DFT results

ZnO (P63mc), Hg on Zn's site at the I1 stacking fault on (0001), charge 0 / r2SCAN / Bader charge on Hg at the site closest to the fault plane: 0.92 e / dNN(Hg), site closest to fault plane: 2.227 Å / Q_Bader(Hg), far from the fault: 0.92 e / shortest bond length of Hg in the bulk-like region away from the fault: 2.226 Å / defect relaxation volume away from the fault, in the bulk-like region: 9.4 Å³